one Ni atom on free-standing monolayer 1H-MoS2 with O in place of both S atoms of one column, where it lands, in a periodic sheet of 81 atoms by r2SCAN+rVV10 -> E_HOMO vs. vacuum level on the side with the atom -5.47 eV, E_LUMO − E_vac (atom side) -4.29 eV
one Pd adatom on freestanding monolayer h-BN with a single V_B, in-plane lattice expanded by 6% biaxially, adatom at its adsorption site, supercell with 71 sheet atoms by r2SCAN+rVV10 -> E_HOMO vs. vacuum level on the side with the atom -5.10 eV, E_LUMO − E_vac (atom side) -4.62 eV
lone Bi atom on a substrate-free h-BN monolayer having a divacancy, adatom at its adsorption site, supercell with 70 sheet atoms by HSE06+rVV10 on r2SCAN+rVV10 geometries -> E_HOMO vs. vacuum level on the side with the atom -4.64 eV, E_LUMO − E_vac (atom side) -2.98 eV
single Sb atom on free-standing monolayer 1H-MoS₂ with one S of the top layer substituted by O, where the adatom comes to rest from above, 2D periodic sheet model with 81 atoms by HSE06+rVV10 on r2SCAN+rVV10 geometries -> E_HOMO vs. vacuum level on the side with the atom -5.66 eV, E_LUMO − E_vac (atom side) -4.32 eV
single Co atom on free-standing ML 1H-WS₂ with an in-plane S divacancy, both vacancies in the top face at adjacent sites, where the adatom comes to rest from above, 2D periodic sheet model with 79 atoms by r2SCAN+rVV10 -> E_HOMO vs. vacuum level on the side with the atom -5.41 eV, E_LUMO − E_vac (atom side) -4.43 eV
one cesium atom on an unsupported 1H-WS₂ monolayer with two neighbouring columns of sulfur removed, adatom at its adsorption site, supercell with 77 sheet atoms by HSE06+rVV10 on r2SCAN+rVV10 geometries -> E_HOMO vs. vacuum level on the side with the atom -4.70 eV, E_LUMO − E_vac (atom side) -3.77 eV
one Y atom on free-standing monolayer 1H-MoS2 with one S vacancy in the upper face, where it lands from above, in a periodic sheet of 80 atoms by r2SCAN+rVV10 -> E_HOMO vs. vacuum level on the side with the atom -4.99 eV, E_LUMO − E_vac (atom side) -4.46 eV
one Re adatom on freestanding monolayer h-BN with a ring vacancy of six atoms whose 6 edge atoms each bear one H, adatom at its adsorption site, supercell with 72 sheet atoms by r2SCAN+rVV10 -> E_HOMO vs. vacuum level on the side with the atom -4.70 eV, E_LUMO − E_vac (atom side) -2.79 eV
one Sc atom on free-standing monolayer 1T-PtSe2 with one Se vacancy in the upper face, where it lands from above, in a periodic sheet of 47 atoms by r2SCAN+rVV10 -> E_HOMO vs. vacuum level on the side with the atom -5.21 eV, E_LUMO − E_vac (atom side) -5.13 eV
one Ta atom on suspended single-layer 1T-ZrS₂ with a closest-spaced pair of V_S, one per face, adatom at its adsorption site, supercell with 46 sheet atoms by HSE06+rVV10 on r2SCAN+rVV10 geometries -> E_HOMO vs. vacuum level on the side with the atom -5.27 eV, E_LUMO − E_vac (atom side) -4.93 eV
one Bi atom on suspended single-layer 1T-PtS₂ with a closest-spaced pair of V_S, one per face, adatom at its adsorption site, supercell with 46 sheet atoms by HSE06+rVV10 on r2SCAN+rVV10 geometries -> E_HOMO vs. vacuum level on the side with the atom -6.16 eV, E_LUMO − E_vac (atom side) -5.44 eV
one K atom on free-standing monolayer 1H-MoSe2 with two neighbouring empty Se columns, where it lands, in a periodic sheet of 77 atoms by r2SCAN+rVV10 -> E_HOMO vs. vacuum level on the side with the atom -4.48 eV, E_LUMO − E_vac (atom side) -4.01 eV
one Mo atom on free-standing monolayer 1H-MoS2 with two neighbouring S vacancies in the upper face, where it lands from above, in a periodic sheet of 79 atoms by HSE06+rVV10 on r2SCAN+rVV10 geometries -> E_HOMO vs. vacuum level on the side with the atom -5.73 eV, E_LUMO − E_vac (atom side) -4.62 eV
single Fe atom on unsupported 1H-phase MoSe₂ monolayer with one Mo atom removed, adatom at its adsorption site, supercell with 80 sheet atoms by HSE06+rVV10 on r2SCAN+rVV10 geometries -> E_HOMO vs. vacuum level on the side with the atom -5.40 eV, E_LUMO − E_vac (atom side) -4.56 eV
one W atom on free-standing monolayer 1H-MoS2 with one Mo vacancy, where it lands, in a periodic sheet of 80 atoms by r2SCAN+rVV10 -> E_HOMO vs. vacuum level on the side with the atom -6.16 eV, E_LUMO − E_vac (atom side) -4.39 eV
one Sc atom on free-standing monolayer 1H-MoSe2 with a vacancy of one Mo and all its six Se neighbours, where it lands, in a periodic sheet of 74 atoms by HSE06+rVV10 on r2SCAN+rVV10 geometries -> E_HOMO vs. vacuum level on the side with the atom -5.53 eV, E_LUMO − E_vac (atom side) -4.82 eV
one Ag atom on free-standing pristine monolayer h-BN, at 6% biaxial tension, where it lands, in a periodic sheet of 72 atoms by HSE06+rVV10 on r2SCAN+rVV10 geometries -> E_HOMO vs. vacuum level on the side with the atom -4.50 eV, E_LUMO − E_vac (atom side) -2.99 eV
one Fe atom on defect-free freestanding single-layer 1H-WS₂, adatom at its adsorption site, supercell with 81 sheet atoms by HSE06+rVV10 on r2SCAN+rVV10 geometries -> E_HOMO vs. vacuum level on the side with the atom -4.94 eV, E_LUMO − E_vac (atom side) -3.61 eV
Nb/1H-WS₂ free-standing monolayer with one S2 double vacancy, both S atoms of a column removed (one Nb atom), adatom at its adsorption site, supercell with 79 sheet atoms by r2SCAN+rVV10 -> E_HOMO vs. vacuum level on the side with the atom -4.71 eV, E_LUMO − E_vac (atom side) -4.10 eV
single Sn atom on a pristine 2D GaS sheet, one monolayer thick and freestanding, adatom at its adsorption site, supercell with 64 sheet atoms by r2SCAN+rVV10 -> E_HOMO vs. vacuum level on the side with the atom -4.41 eV, E_LUMO − E_vac (atom side) -3.83 eV
Pt adatom on freestanding h-BN monolayer with one B vacancy and 3 O substituents on its rim, adatom at its adsorption site, supercell with 71 sheet atoms by r2SCAN+rVV10 -> E_HOMO vs. vacuum level on the side with the atom -5.42 eV, E_LUMO − E_vac (atom side) -3.26 eV
one Mg adatom on freestanding monolayer h-BN with a ring vacancy of six atoms whose 6 edge atoms each bear one H, adatom at its adsorption site, supercell with 72 sheet atoms by HSE06+rVV10 on r2SCAN+rVV10 geometries -> E_HOMO vs. vacuum level on the side with the atom -5.02 eV, E_LUMO − E_vac (atom side) -1.40 eV
one Y atom on free-standing pristine hexagonal bilayer SiO2, where it lands, in a periodic sheet of 84 atoms by HSE06+rVV10 on r2SCAN+rVV10 geometries -> E_HOMO vs. vacuum level on the side with the atom -2.49 eV, E_LUMO − E_vac (atom side) -2.31 eV
single V atom on a pristine 2D InSe sheet, one monolayer thick and freestanding, adatom at its adsorption site, supercell with 64 sheet atoms by HSE06+rVV10 on r2SCAN+rVV10 geometries (remark: the spin state depends on the k-mesh) -> E_HOMO vs. vacuum level on the side with the atom -4.06 eV, E_LUMO − E_vac (atom side) -3.85 eV